First-principles data

Within rev-vdW-DF2, Ni(PF3)3 on the Al-terminated (100) surface of NiAl (remark: some starts fell apart, so it may be short-lived) is found to have a closest Ni(ads)–Al(surf) contact of 2.60 Å, a closest F(ads)–Al(surf) contact of 1.99 Å, a longest intra-adsorbate Ni-P bond length of 2.09 Å and a longest intra-adsorbate F-P bond length of 1.74 Å.